{"compound": "trilithium niobate (Li3NbO4)", "space_group": "I4/mmm", "system": "pressure: 6 GPa", "method": "GGA-PBEsol", "lowest zone-center optical phonon frequency (negative if imaginary) [cm-1]": 17.48}
{"compound": "IrAg2In3", "space_group": "P2/m", "method": "r²SCAN", "lowest zone-center optical phonon frequency (negative if imaginary) [cm-1]": 37.66}
{"compound": "ScGaAl2N4", "space_group": "P-42m", "system": "biaxially strained by +0.5% in the (001) plane", "method": "GGA-PBEsol", "lowest zone-center optical phonon frequency (negative if imaginary) [cm-1]": 205.7, "mean phonon thermal conductivity κ_ph at a temperature of 300 K [W/m·K]": 64.38, "lattice thermal conductivity κ_⊥ (normal to c) at 300 K [W/m·K]": 65.43, "lattice thermal conductivity in the c direction at 300 K [W/m·K]": 62.28, "average lattice thermal conductivity of the isotopically pure crystal at 300 K [W/m·K]": 65.90}
{"compound": "IrPt2Fe", "space_group": "Pmmm", "method": "HSE06", "remark": "not the ground state; doubtful", "lowest zone-center optical phonon frequency (negative if imaginary) [cm-1]": 89.52}
{"compound": "KIrS2", "space_group": "P-3m1", "method": "GGA-PBEsol", "lowest zone-center optical phonon frequency (negative if imaginary) [cm-1]": 98.76, "mean phonon thermal conductivity κ_ph at a temperature of 300 K [W/m·K]": 18.54, "lattice thermal conductivity κ_⊥ (normal to c) at 300 K [W/m·K]": 25.98, "lattice thermal conductivity in the c direction at 300 K [W/m·K]": 3.676, "average lattice thermal conductivity of the isotopically pure crystal at 300 K [W/m·K]": 19.09, "mean electronic dielectric constant ε_∞": 8.851}
{"compound": "hcp aluminium", "space_group": "P63/mmc", "system": "+1.6% uniaxial deformation along [0001]", "method": "HSE06", "lowest zone-center optical phonon frequency (negative if imaginary) [cm-1]": 133.6}
{"compound": "BeCN2", "space_group": "I-42d", "system": "pressure: 12 GPa", "method": "GGA-PBEsol", "lowest zone-center optical phonon frequency (negative if imaginary) [cm-1]": 114.1, "mean phonon thermal conductivity κ_ph at a temperature of 300 K [W/m·K]": 30.61, "lattice thermal conductivity κ_⊥ (normal to c) at 300 K [W/m·K]": 23.88, "lattice thermal conductivity in the c direction at 300 K [W/m·K]": 44.07, "average lattice thermal conductivity of the isotopically pure crystal at 300 K [W/m·K]": 30.68}
{"compound": "KLaSeTe", "space_group": "R3m", "method": "PET-OMAD-S (machine-learned potential)", "lowest zone-center optical phonon frequency (negative if imaginary) [cm-1]": 79.86, "mean phonon thermal conductivity κ_ph at a temperature of 300 K [W/m·K]": 1.333, "lattice thermal conductivity κ_⊥ (normal to c) at 300 K [W/m·K]": 1.469, "lattice thermal conductivity in the c direction at 300 K [W/m·K]": 1.060, "average lattice thermal conductivity of the isotopically pure crystal at 300 K [W/m·K]": 1.341}